Simulation summary

With HSE06 on r2SCAN geometries, we obtain for an O atom (bonded to 1 In and 2 Ga; 2.24 Å from the defect) at an O vacancy (charge 0; the missing O was bonded to 1 In, 2 Ga and 1 Zn; nearest metals In at 1.2 Å, Ga at 1.7 Å, Ga at 2.3 Å, Zn at 2.6 Å and In at 3.6 Å) in amorphous InGaZnO$_{4}$ quenched at 270 K/ps (remark: such values missed their lab check; a learned potential made the glass) a C_Q(¹⁷O) of 5.45 MHz.
With r2SCAN+rVV10, we obtain for one Kr atom in densified amorphous SiO2 (at one cell's lowest site, centred 2.77 Å from the nearest atom of the undisturbed glass, closest contact Kr to O 2.93 Å) (remark: not checked against measurements; the glass is a bond-switching model) an E$_{sol}$ (vs. free gas, < 0 if bound) of 0.25 eV and a ZPE correction to E$_{sol}$ of 0.02 eV.
With harmonic transition-state theory on RPBE//rev-vdW-DF2, we obtain for the reaction cyclo[C(CH)CHCHCHCH]* + O* → cyclo[C(C)CHCHCHCH]* + OH* on Ru(0001) a log10 of the forward rate constant in s⁻¹ at 200 °C, per site at unit coverages of -1.2, a log10 of the forward rate constant in s⁻¹ at 300 °C, per site at unit coverages of 1.3, a log10 of the forward rate constant in s⁻¹ at 400 °C, per site at unit coverages of 3.1 and a base-10 logarithm of the per-site reverse rate constant in s⁻¹ at 300 °C and unit coverages of 4.9.
With RPBE//r2SCAN+rVV10, we obtain for the reaction OH(surface) + HBr(g) → Br(surface) + H2O(g) on hydroxylated monoclinic HfO$_{2}$ (001) slab, 7.6 bridging OH per nm², 1.9 OH per nm² replaced by Br (1.05 nm² supercell) (remark: not checked against measurements) a cumulative average reaction energy up to this coverage, starting from zero of -0.08 eV and an average reaction energy from 0.9 per nm² to this coverage of 0.07 eV.
Calculations on the etch step (*Si)(*SiH)2SiH + H2O(g) → (*Si)(*SiH)2Si(OH) + H2(g) (H2O replacing H) on hydrogen-terminated silicon (110) with one Si-H bond per top-layer atom (cell area 1.25 nm²) with transition-state theory on HSE06-D3(BJ)//r2SCAN+rVV10 with a ωB97M-V cluster correction (remark: r2SCAN+rVV10 missed its lab check on barriers) yield a log10 reaction rate (s⁻¹ per free site, from gas, 1 Torr, 25 °C) of -23.3, a log10 reaction rate (s⁻¹ per free site, from gas, 1 Torr, 250 °C) of -12.4, a log10 reaction rate (s⁻¹ per free site, from gas, 1 Torr, 600 °C) of -6.4 and a log₁₀ of the surface reaction rate constant k (s⁻¹) from the adsorbed state at 25 °C of -17.0.
Calculations on a surface Mo atom (bonded to 10 Mo, and to O and C of the adsorbate; level with the adsorbate-free surface's top heavy atom; one of 3 alike) beside intact adsorbed tricarbonyl(1,3-cyclohexadiene)ruthenium on bare Mo(110) (coverage 0.89 per nm²) with RPBE ΔSCF on r2SCAN+rVV10 geometries (remark: its lab check passed, but had no case like this) yield a Mo 3d5/2 core-level binding energy (CLBE, Fermi-level reference, aligned to one measured peak) of 227.84 eV and a binding energy offset of the molybdenum 3d5/2 photoemission peak from the substrate's own peak of -0.05 eV.